r2SCAN predicts that zinc-blende SiGe (space group F-43m) ([110], [001] shear strain component = +1.8%) has an average nearest-neighbor distance of 2.391 Å, a distance from germanium to the closest atom in its first coordination shell of 2.391 Å and a largest Ge–ligand distance in the first coordination shell of 2.412 Å.

PBEsol predicts that LiGaHf2O6 (space group Pmm2) (on the lattice of LiInHf2O6) has an average nearest-neighbor distance of 1.999 Å and an average Ga-site bond length (8 nearest neighbors) of 2.322 Å.

r2SCAN gives Zn₄GeSi₃N₈ (space group P-4) (ε_biax = +1.6% in the (110) plane, all other strains zero) an average nearest-neighbor distance of 1.843 Å, a distance from nitrogen to the closest atom in its first coordination shell of 1.760 Å and a largest N–ligand distance in the first coordination shell of 2.074 Å.

PBEsol predicts that GeSi₅C₂ (space group R3m) (ε_biax = +2% in the (0001) plane, all other strains zero) has an average nearest-neighbor distance of 2.090 Å, a distance from carbon to the closest atom in its first coordination shell of 1.915 Å and a largest C–ligand distance in the first coordination shell of 2.028 Å.